With r2SCAN-D4//ωB97X-D3(BJ), we obtain for the gas-phase reaction Ru(C2H5)Cp(CO)2 + Si(O)(OSiH3)2 → Ru(OSi(OSiH3)2(CH2CH3))Cp(CO)2 (second reactant: a molecular model of a silanone, which is an Si=O; surface modeled: silica) (remark: not checked against measurements) an enthalpy of the singlet transition state for step 2 of 2 relative to the separated reactants at 298 K of -83.9 kJ mol⁻¹.
With r²SCAN, we obtain for hcp Ru, (20-21)[1-210] symmetric tilt GB (44-site bicrystal, 2.7 Å wide at its narrowest, GBs every 13 Å, 450 eV basis cutoff, strained along the GB normal at 0 K with lateral lattice constants fixed, ε = 0 at the pristine bicrystal length, positive = tensile) a normal stress at 13.5% strain of 35.9 GPa, a normal stress at 15% strain of 35.9 GPa and a normal stress at 18% strain of 35.9 GPa.
Calculations on the reaction Al(C$_2$H$_5$)$_3$* → Al(C$_2$H$_5$)$_2$* + C$_2$H$_5$* on Al/Sc-terminated Al$_3$Sc(111) precovered with 5.2 C$_2$H$_5$ per nm² (in-plane cell area 1.16 nm²) with optB88-vdW//rev-vdW-DF2 (remark: the same calculation in rev-vdW-DF2 missed its lab check on clean surfaces' barriers; the layer rearranges into a higher form than its reference, and a lower one may exist) yield an activation energy from the adsorbed reactant of 2.06 eV and a saddle-point energy with respect to the gaseous reactant of 1.16 eV.
Calculations on Cr diffusing by the vacancy mechanism in HfB$_2$ (space group P6/mmm) (replacing hafnium, with a hafnium-site vacancy as its partner) with RPBE on r2SCAN geometries (remark: not checked against measurements; may not be converged with the cell's size) yield a solute–vacancy binding enthalpy at 0 K (positive when the pair is bound) of 0.23 eV.
With HSE06-D3(BJ)//r2SCAN+rVV10, we obtain for the reaction H2S(g) → SH* + H* (dissociative adsorption) at neighbouring atoms of two dimers in one row (bare Ge and bare Ge) on clean Ge(001)-(2×1) (A = 2.56 nm² per surface cell) (remark: not checked against measurements) an E$_{ads}$ of the unreacted molecule (negative = bound) of -0.83 eV and a reaction energy relative to the separated reactants of -1.49 eV.
With HSE06 on r2SCAN+rVV10 geometries, we obtain for h-BN-like Zn$_{0.67}$Mg$_{0.33}$O with 12.5% Sc and 6.25% compensating vacancies on the cation sublattice, constrained to be planar (zero external stress, random alloy modelled by one Zn$_{23}$Mg$_{16}$Sc$_6$O$_{48}$ SQS) (remark: not checked against measurements) an energy above the wurtzite phase of -0.6 meV per formula unit.
Calculations on the reaction Ir(C2H4)2(acac)* → Ir(C2H4)2* + acac* on Ir(111) precovered with 5.6 CO per nm² (1.61 nm² cell, acac: acetylacetonate) with optB88-vdW//rev-vdW-DF2 (remark: the same calculation in rev-vdW-DF2 missed its lab check on clean surfaces' barriers; DFT didn't follow the whole path; it binds differently on the clean surface) yield a change in transition-state energy from the clean surface, with both energies relative to the gas of 1.01 eV.
Calculations on the reaction Zn(C2H5)2(g) + NH2* → NH(ZnC2H5)* + C2H6(g) (exchange with a surface group; the two bonds swap partners) at a surface Al atom on AlN(10-10), otherwise clean (adsorbate on an adjacent N: H, cell area: 1.23 nm²) with r2SCAN+rVV10 (remark: the saddle covers only a later part of the step) yield a zero-point correction to the activation barrier (from the start of the path) of -0.12 eV and a zero-point vibrational energy (ZPVE) correction to the transition state energy with respect to the isolated reactants of -0.06 eV.
With r2SCAN+rVV10, we obtain for one H2O molecule in La$_2$Hf$_2$O$_7$ with an amorphous structure (lowest-energy interstitial site of one cell, centre 2.28 Å from the nearest pristine host atom, shortest contact with the host H···O 1.76 Å, static configuration) (remark: a learned potential made the glass; bonds of the glass change; for the intact gas, which may also react with the glass; the energy may include a settling of the glass; a lower site may be missing) a maximum guest harmonic frequency in the frozen-host approximation of 3220 cm⁻¹, a 2nd highest harmonic frequency from the guest-only partial Hessian of 3120 cm⁻¹, a 3rd largest harmonic wavenumber of the guest species with the host immobilized of 1680 cm⁻¹, a 4th highest harmonic normal-mode frequency of the gas species with the glass network fixed of 940 cm⁻¹, a 5th highest harmonic normal-mode frequency of the gas species with the glass network fixed of 790 cm⁻¹ and a 6th highest harmonic normal-mode frequency of the gas species with the glass network fixed of 680 cm⁻¹.
With LDA, we obtain for a bilayer of GaSe-type Ga2SSe (Se-Ga-Ga-S from the bottom) on GaSe-type Ga2SSe (S-Ga-Ga-Se from the bottom) in AbbA AbbA stacking (stacking order: bottom → top, anions: uppercase) (remark: not checked against measurements) a sliding energy measured from the AbbA BccB registry of 51.81 meV per unit cell and a vertical separation between the closest atomic planes of neighboring layers of 3.821 angstrom.
With DD-PBE0 on HSE06 geometries, we obtain for the Si$_{B}$-H$_{i}$ complex in h-BN (space group P6$_3$/mmc) (at the measured lattice, charge +1, spin 1/2, about Cs symmetry, nucleus: N with 3 B at 1.45 to 1.46 Å, 2.84 Å from the atom with the most spin) (remark: this charge is never the stable one) an a$_{iso}$(¹⁴N) of 17.8 MHz, a nitrogen-14 anisotropic hyperfine parameter (A∥ − a)/2 of 5.09 MHz, a ¹⁴N nuclear quadrupole coupling constant of 0.17 MHz and a net unpaired spin inside the atomic Voronoi polyhedron of 0.100 electrons.
Calculations on the insertion MoBr$_4$(g) + SiCl$_2$(g) → Mo(SiBrCl$_2$)Br$_3$(g) with collision theory for hard spheres 5 Å across (remark: not checked against measurements; no saddle was found, and the real rate may be far lower; one step's saddle wasn't found in DFT; may be far slower at low pressure) yield an upper bound on log10 k$_{HPL}$ at 100 °C (k in cm³/molecule/s) of -9.6, an upper bound on log10 k$_{HPL}$ at 200 °C (k in cm³/molecule/s) of -9.6, an upper bound on log10 k$_{HPL}$ at 300 °C (k in cm³/molecule/s) of -9.5 and an upper bound on log10 k$_{HPL}$ at 400 °C (k in cm³/molecule/s) of -9.5.
With r2SCAN+rVV10, we obtain for a surface N atom (bonded to 2 H and Si, and to Al of the adsorbate; donating 2 H bonds to N; 0.1 Å above the adsorbate-free surface's top heavy atom) beside intact adsorbed AlMe3 on β-Si3N4(10-10) with 4.5 NH2 and 4.5 NH per nm² (coverage 0.76 per nm²) a d(N–H) of 1.03 angstrom, a d(N–Si) of 1.78 angstrom, a bond length between surface N and adsorbate Al of 2.03 angstrom and a shortest donated H···N hydrogen-bond length of 1.97 angstrom.
Calculations on a Ni$_{i}$ center in α-Al$_2$O$_3$ (charge -1, spin 1/2, about C1 symmetry, nucleus: O with 3 Al at 1.82 to 1.90 Å and 1 Ni at 1.97 Å, 1.97 Å from the atom with the most spin) with PBEsol on HSE06 geometries (remark: this charge is never the stable one) yield an isotropic hyperfine interaction with the oxygen-17 nucleus of -144 MHz, an axial component of the ¹⁷O hyperfine tensor, (A∥ − A$_{iso}$)/2 of -16.7 MHz, a ¹⁷O C$_Q$ of 2.35 MHz and a net unpaired spin inside the atomic Voronoi polyhedron of 0.111 electrons.
Calculations on the gas-phase dissociation YCp2(SiH3)⁺ (rearranged) → YCp2⁺ + SiH3 with ωB97M-V//ωB97X-D3(BJ) (remark: not checked against measurements) yield a dissociation energy at 0 K of 0.58 eV.
Calculations on an O atom (bonded to C and Si) of intact adsorbed Si(OEt)4 on bare TiN(100) (coverage 0.86 per nm²) with r2SCAN ΔSCF on r2SCAN+rVV10 geometries (remark: not checked against measurements; the hole is probably overscreened in this small cell) yield a core-level O 1s binding-energy shift (relative to O bonded to C and Si in gaseous Si(OEt)4, after adding the adsorbate-free surface's work function) of -1.68 eV and a final-state (screening) part of the O 1s shift (relative to O bonded to C and Si in gaseous Si(OEt)4, after adding the adsorbate-free surface's work function) of -1.58 eV.
Calculations on the reaction Si-C + H2S → Si-SH + H-C of one molecule with one Si-C bond in non-crystalline SiOCN with 11 atom % H (represented by Si$_{40}$O$_{40}$N$_{18}$C$_{10}$H$_{14}$) (mean of representative bonds, n = 3) with r2SCAN on r2SCAN+rVV10 geometries (remark: the same calculation in r2SCAN+rVV10 missed its lab check on reaction energies; the glass is a bond-switching model; many such bonds gave no path) yield a reaction energy relative to the gas-phase molecule and the pristine glass (negative = exothermic) of 1.04 eV.
With LAK on r2SCAN geometries, we obtain for an O atom (bonded to 3 In; 3.23 Å from the defect) at an O vacancy (charge 0; the missing O was bonded to 3 In; nearest metals In at 1.9 Å, In at 2.0 Å, In at 2.3 Å, In at 2.5 Å and In at 3.4 Å) in glassy In$_2$O$_3$ (remark: such values missed their lab check; a learned potential made the glass; it may ionize in a larger cell; includes a lasting rearrangement of the glass) a ¹⁷O quadrupole coupling constant (C_Q) of 3.59 MHz.
With transition-state theory on rev-vdW-DF2//r2SCAN+rVV10, we obtain for the ligand transfer F* + AlCl2(CH3) → Cl* + AlFCl(CH3), which hands Cl to a top Hf atom (originally bonded to 5 F and 3 O) on fluorinated m-HfO$_2$(-111) with 18.3 F/nm² (surface area of 1.31 nm² per cell) (remark: r2SCAN+rVV10 missed its lab check on barriers; a higher saddle may lie on the way; a lower path may exist; other bonds change too; the barrier may be largely the molecule's release from another site; the products lie above the transition state; the starting site has a lower form; the surface is metastable, as it has a lower form) a log10(rate/s⁻¹) per free site, from the gas at 1 Torr and 150 °C of -6.3, a log10(rate/s⁻¹) per free site, from the gas at 1 Torr and 250 °C of -5.3, a log10(rate/s⁻¹) per free site, from the gas at 1 Torr and 350 °C of -4.5, a base-10 logarithm of the forward rate constant in s⁻¹ at 150 °C, with the adsorbed state as the initial state of -5.5, a base-10 logarithm of the forward rate constant in s⁻¹ at 250 °C, with the adsorbed state as the initial state of -2.1 and a base-10 logarithm of the forward rate constant in s⁻¹ at 350 °C, with the adsorbed state as the initial state of 0.2.
Calculations on a silicon dangling bond back-bonded to three oxygen atoms near the interface of SiO$_2$ with Si$_{0.75}$Ge$_{0.25}$(001) coherently strained to Si (3.6 Å into the amorphous SiO2 from interface 2, total charge 0, reaction: Si-H + NH3 → Si-NH2 + H2) with r²SCAN (remark: one path at one site in one model; the reactants have a lower arrangement; not checked against measurements) yield an E$_{TS}$ − E$_{IS}$ of 1.39 eV.
Calculations on the reaction Al(hfac)I* → AlI* + hfac* on Al/Cu-terminated η2-CuAl(001) (axes b < c < a) (hfac: hexafluoroacetylacetonate) with optB88-vdW//rev-vdW-DF2 (remark: the same calculation in rev-vdW-DF2 missed its lab check; the barrier may be too low, as DFT didn't follow the whole path) yield an activation energy from the adsorbed reactant of 1.60 eV.
With HSE06, we obtain for Al on Ga's site next to Ca on Ga's site in wurtzite GaN (space group P63mc) (charge 0, spin 1/2, about C1 symmetry, nucleus: Ga with 4 N at 1.93 to 1.95 Å, 3.38 Å from the atom with the most spin) (remark: the isotropic part lacks core polarization) a ⁶⁹Ga principal hyperfine coupling constant (smallest in magnitude) of -10.3 MHz, a ⁶⁹Ga A-tensor eigenvalue of intermediate magnitude of -11.7 MHz and a largest-magnitude principal value of the ⁶⁹Ga hyperfine tensor of -12.1 MHz.
Calculations on a surface O atom (bonded to H and Si, and to Al of the adsorbate; level with the adsorbate-free surface's top heavy atom) beside intact adsorbed AlCl3 on Si$_{0.5}$Ge$_{0.5}$(100) with Si–OH and Ge–H on every dimer, alternating sides along the dimer row (0.82 nm⁻² coverage) with HSE06 ΔSCF on r2SCAN+rVV10 geometries (remark: its lab check passed, but had no case like this; one random arrangement of the alloy) yield a binding energy E$_b$ of the oxygen 1s level with respect to the vacuum level of the surface without adsorbates (calibrated to one measured line) of 538.26 eV.
With r2SCAN+rVV10//rev-vdW-DF2, we obtain for the reaction HF* → F* + H* on Si-terminated PtSi(011) (axes b < a < c) precovered with 5.7 F per nm² (1.58 nm² cell) (remark: the same calculation in rev-vdW-DF2 missed its lab check on clean surfaces' barriers; the surface itself rearranges; the layer rearranges into a lower form than its reference; counts from the reactant's rearranged layer; the top may be too high, as its layer is in a higher form than the reactant's) an activation energy from the adsorbed reactant of 1.29 eV.
With optB88-vdW//rev-vdW-DF2, we obtain for AlI$_4$* → AlI$_3$* + I* on Al/Cu-terminated θ-CuAl$_2$(101) (remark: the same calculation in rev-vdW-DF2 missed its lab check) an activation energy from the adsorbed reactant of 0.34 eV.
Calculations on the band of the antisymmetric C-H stretch of CH3 bonded to N (the 3rd highest in wavenumber of 3 such; one mode per cell) at the reacting site after the step Hf-O-H* + SiH(NMe2)3 → Hf-O-SiH(NMe2)2* + HNMe2 (earlier: HfCl4 binds at O-H and loses Cl as HCl, then H2O replaces the grafted group's Cl with OH, releasing HCl (three times)) on α-cristobalite SiO2(101) with 4.9 single silanols per nm² (1.6 nm² cell) with rev-vdW-DF2 (remark: such values missed their lab check in r2SCAN+rVV10; the product may have lower forms) yield a harm. freq. of 2924 cm⁻¹.
With r2SCAN on r2SCAN+rVV10 geometries, we obtain for reacted SiHMe3 (split into C3H9Si (on Ta) and H (on Ta)) on bare Ta(110) (coverage 0.81 per nm²) (remark: other products may be lower) a Φ (with adsorbate) of 4.09 eV.
Calculations on the elementary step SiCl$_4$* → SiCl$_3$* + Cl* on the Si termination of tetragonal WSi$_2$(112) at 2.4 nm⁻² O precoverage (in-plane cell area 1.24 nm²) with optB88-vdW//rev-vdW-DF2 (remark: the same calculation in rev-vdW-DF2 missed its lab check on clean surfaces' barriers; the layer has a lower arrangement that the search missed; counts from the reactant's rearranged layer; the top may be too high, as its layer is in a higher form than the reactant's; the clean surface's value is doubtful; it binds differently on the clean surface) yield a change in transition-state energy from the clean surface, with both energies relative to the gas of 0.50 eV.
With r²SCAN, we obtain for S substituting for Co at the coincidence interface of B20 CoSi(001) with bcc Ta(110) (substituting for Co 0.5 Å from the interface plane, one solute atom per 1.15 nm², matched at 6:15 surface cells, rotated by 1°, Ta strained by 2.7% and -3.2%) (remark: not checked against measurements; an idealized interface, with no sites tried inside the Ta; r2SCAN probably overstates its magnetism; a lower, rearranged form isn't counted; the host has moments that may be an artifact; the interface was relaxed in a higher electronic state; the solute relaxes over 1 Å off that site) a segregation energy relative to a substitutional site in bulk CoSi (negative = favorable segregation) of -4.01 eV.
With HSE06, we obtain for the O$_{P}$-S$_{P}$ complex in zinc blende InP (space group F-43m) (charge +1, spin 1/2, about Cs symmetry, nucleus: In with 4 P at 2.55 to 2.58 Å, 7.05 Å from the atom with the most spin, mean of 2 alike) (remark: this charge is never the stable one; the isotropic part lacks core polarization) a ¹¹⁵In isotropic hyperfine constant of 68.2 MHz and an axial hyperfine parameter b for indium-115 (with A∥ = a + 2b) of 2.65 MHz.
Calculations on an O atom (bonded to 2 Ga and 1 Zn; 3.10 Å from the defect) at interstitial H (charge +1; as a hydroxyl; nearest metals Zn at 2.5 Å, Ga at 2.5 Å, Zn at 2.5 Å, Zn at 2.6 Å and Ga at 2.8 Å) in a-Ga-Zn-O (cation ratio Ga:Zn = 1:1) with r²SCAN (remark: such values missed their lab check; a learned potential made the glass; includes a lasting rearrangement of the glass; the sign means little, as η is near 1) yield a ¹⁷O quadrupole coupling constant (C_Q) of -4.49 MHz and a η (EFG) of 1.
Calculations on the band of the Si-Si stretch of SiH bonded to two Cl and Si (mixed with the symmetric Si-Cl stretch of Cl bonded to Si; motion of the slab's own bonds; one mode per cell) at the reacting site after the step SiH2Cl2(g) → SiHCl2* + H* (at an adatom and the nearest rest atom (bare Si and bare Si)) on bare Si(111)-2×2 with adatoms (in-plane cell area of 1.5 nm²) with PBEsol (remark: the product may have lower forms) yield an average length of the bonds undergoing the stretching vibration of 2.350 angstrom.